First-principles data

formula, system, functional, remark, "mean ICOHP of the intact back bonds to Ni, Si before the modification (surface Si bonded to 1 Cl of the added atoms) [eV]", "mean ICOHP of the intact back bonds to Ni, Si after the modification (surface Si bonded to 1 Cl of the added atoms) [eV]"
"initially bare NiSi(010), in the setting Pnma, whose b is the shortest axis, after adsorbing 0.9 Cl per nm²", 1.13 nm² cell, r2SCAN+rVV10, from a provisional projection; the starting surface has a lower form, -2.53, -2.34